Formula  System  Theory  Remark  Smallest-magnitude principal value of the ¹¹⁵In hyperfine tensor [MHz]  Intermediate-magnitude principal value of the ¹¹⁵In hyperfine tensor [MHz]  Largest-magnitude principal value of the ¹¹⁵In hyperfine tensor [MHz]
bixbyite indium sesquioxide  substitutional Ru impurity at the In site, charge +1, spin 1, on the In site with 6 O at a mean 2.18 Å, about Ci symmetry, nucleus: In with 6 O at 2.11 to 2.22 Å, 3.83 Å from the atom with the most spin, mean of 2 alike  HSE06  the isotropic part lacks core polarization  13.0  13.2  16.8